Simulation summary

| formula | case | theory | remark | change in adsorption energy from the clean surface (positive if weaker) [eV] |
|---|---|---|---|---|
| CH3 adsorbed on Al-terminated RuAl(100) precovered with 1.9 chd per nm² | 1.61 nm² cell, chd: 1,3-cyclohexadiene | optB88-vdW//rev-vdW-DF2 | the same calculation in rev-vdW-DF2 missed its lab check on clean surfaces; the clean surface's cell may differ in width | -0.04 |
| (CH3)3CNH2 adsorbed on Rh(111) precovered with 2.5 Me-amd per nm² | 1.57 nm² cell, Me-amd: N,N'-dimethylacetamidinate | rev-vdW-DF2 | this method missed its lab check on clean surfaces; the clean surface's cell may differ in width | 0.37 |
| SiH3SiH2 adsorbed on Ru(10-15) precovered with 2.4 Me-amd per nm² | 1.69 nm² cell, Me-amd: N,N'-dimethylacetamidinate | rev-vdW-DF2 | this method missed its lab check on clean surfaces; an adsorbate has partly split; an adsorbed state may be short-lived; the clean surface was searched harder than the layer; the clean surface's cell may differ in width | 0.26 |
| Si$_3$H$_8$ on NiSi(111) with mixed Ni/Si termination and a dmap precoverage of 1.9 per nm² | 1.54 nm² cell, dmap: 1-dimethylamino-2-propoxide | RPBE//rev-vdW-DF2 | the same calculation in rev-vdW-DF2 missed its lab check on clean surfaces; an adsorbed state may be short-lived; it may split as it lands; the layer has a lower arrangement that the search missed; the clean surface's cell may differ in width | -0.12 |
| SiH$_2$Cl$_2$ on F-covered, Si-terminated TiSi$_2$(111) (C54 phase, F coverage 15.4 nm⁻²) | surface cell area 1.36 nm² | RPBE//rev-vdW-DF2 | the same calculation in rev-vdW-DF2 missed its lab check on clean surfaces; the surface itself rearranges; the layer rearranges into a lower form than its reference; an adsorbed state may be short-lived; may include a further rebuilding of the surface; it binds differently on the clean surface | -0.17 |
| SiCl$_4$/Si-terminated CoSi$_2$(111) with an Co precoverage of 5.4 nm⁻² | surface cell area 1.12 nm² | optB88-vdW//rev-vdW-DF2 | the same calculation in rev-vdW-DF2 missed its lab check on clean surfaces; it binds differently on the clean surface | -0.55 |
| SiH$_3$Cl/RhSi(011) (MnP-type, b < a < c setting, Si-terminated) with 15.2 F/nm² preadsorbed | surface cell area 1.58 nm² | r2SCAN+rVV10//rev-vdW-DF2 | the same calculation in rev-vdW-DF2 missed its lab check on clean surfaces; the surface itself rearranges; the layer rearranges into a lower form than its reference; an adsorbed state may be short-lived; the layer has a lower arrangement that the search missed; may include a further rebuilding of the surface; the layer is metastable; the clean surface was searched harder than the layer; it binds differently on the clean surface | 0.40 |
| SiCl on Si-precovered (14.8 nm⁻²), Si-terminated Mo$_3$Si(110) | surface cell area 1.35 nm² | RPBE//rev-vdW-DF2 | the same calculation in rev-vdW-DF2 missed its lab check on clean surfaces; the layer has a lower arrangement that the search missed; the clean surface was searched harder than the layer | 0.69 |